Simulation summary

Calculations on BaBiO(AsO4) [P-1, triclinic] with r2SCAN yield an electron Frohlich coupling of 3.37, an electron polaron binding of 162 meV, an electron polaron mass of 1.9 m_e, a hole Frohlich coupling of 5.62 and a mean longitudinal polar phonon of 46 meV.
With r2SCAN, we obtain for Cu3ScO6 [Cmmm, orthorhombic] a rms displacement at 298 K (O, a) of 0.069 Å, a rms displacement at 298 K (O, b) of 0.069 Å and a rms displacement at 298 K (O, c) of 0.078 Å.
Calculations on Al2Se3 [Cc] with r2SCAN+rVV10 and r2SCAN yield a largest longitudinal e of 0.22 C/m², a largest longitudinal d of 3.4 pC/N, a largest shear d of 5.4 pC/N, a size of hydrostatic d of 0.3 pC/N, a largest longitudinal g of 48.8 mV m/N and a largest thickness coupling k2 of 0.9 %.
Calculations on Nb2MoO8 [P1] with r2SCAN (remark: signs depend on the cell's orientation) yield a piezoelectric strain coefficient (d31) of -0.3 pC/N, a piezoelectric strain coefficient (d32) of -0.3 pC/N, a piezoelectric strain coefficient (d33) of 0.4 pC/N, a piezoelectric strain coefficient (d34) of 3.3 pC/N, a piezoelectric strain coefficient (d35) of 1.4 pC/N and a piezoelectric strain coefficient (d36) of 0.2 pC/N.
Calculations on mitrofanovite Pt3Te4 [R-3m] with r2SCAN yield a plasma energy (a) of 4.7 eV and a plasma energy (c) of 2.7 eV.
Calculations on NaCaMn2(HPO4)2(PO4) [C2/c, monoclinic] with r2SCAN+U yield a rms displacement along one axis at 298 K (Na) of 0.143 Å, a rms displacement along one axis at 298 K (Ca) of 0.092 Å, a rms displacement along one axis at 298 K (Mn) of 0.083 Å, a rms displacement along one axis at 298 K (H) of 0.144 Å, a rms displacement along one axis at 298 K (P) of 0.073 Å and a rms displacement along one axis at 298 K (O) of 0.098 Å.
Calculations on PrYbS3 [Cmcm, orthorhombic] (at 300 K) with r2SCAN (remark: metallic, and in good metals electrons carry most of the heat; the lattice part leaves out scattering by electrons, so may be too high) yield a lattice thermal conductivity (a) of 4.4 W/(m K), a lattice thermal conductivity (b) of 2.1 W/(m K) and a lattice thermal conductivity (c) of 2.1 W/(m K).
With r2SCAN, we obtain for huntite-type gadolinium aluminum borate (at 300 K) a lattice thermal conductivity within one 100 nm grain (a) of 7.9 W/(m K), a lattice thermal conductivity within one 100 nm grain (b) of 7.9 W/(m K) and a lattice thermal conductivity within one 100 nm grain (c) of 7.6 W/(m K).
Calculations on As2Te2S [R-3m, rhombohedral] with r2SCAN+rVV10 yield an isochoric specific heat at 298 K of 0.276 J/(g K).
With r2SCAN and r2SCAN+rVV10, we obtain for ordered Mg0.5Cd0.5Te [Pm, monoclinic] (remark: signs depend on the cell's orientation) a Pockels coefficient (r51) of 0.89 pm/V, a Pockels coefficient (r13) of 0.79 pm/V, a Pockels coefficient (r53) of -0.15 pm/V and a Pockels coefficient (r31) of 0.07 pm/V.
Calculations on La3Pd4Si4 [Immm, orthorhombic] with r2SCAN yield a resistivity rise at 300 K of 0.36 % per K, a resistivity at 77 K of 12 μΩ cm, a resistivity of 8nm wire along best of three axes at 300 K of 67 μΩ cm, a current weighted mean free path at 300 K of 3.0 nm, a Drude lifetime at 300 K of 5.8 fs and an electronic thermal conductivity by Wiedemann Franz at 300 K of 11 W/(m K).
With r2SCAN+rVV10, we obtain for GdSI [Pmmn] a highest phonon frequency of 329 cm-1, a highest longitudinal phonon frequency at gamma of 322 cm-1, a mean phonon frequency of 137 cm-1, a Debye temperature of the mean phonon frequency of 263 K, a widest phonon gap of 33 cm-1 and a zero point energy of 25.5 meV/atom.